ScMg2Cu in Cmcm by r2SCAN → mean Bader charge (Sc) 1.30 e, mean Bader charge (Cu) -3.19 e
La2Mg3Pt2Al in Cm by r2SCAN → mean Bader charge (La) 1.27 e, mean Bader charge (Mg) 1.15 e, mean Bader charge (Pt) -3.29 e, mean Bader charge (Al) 0.58 e
Ca6AuBi5 in Cmmm by r2SCAN+rVV10 → mean Bader charge (Ca) 1.38 e, mean Bader charge (Au) -1.32 e, mean Bader charge (Bi) -1.39 e
K2PrI5 in Pnma by r2SCAN+rVV10 → mean Bader charge (K) 0.84 e, mean Bader charge (Pr) 1.92 e, mean Bader charge (I) -0.72 e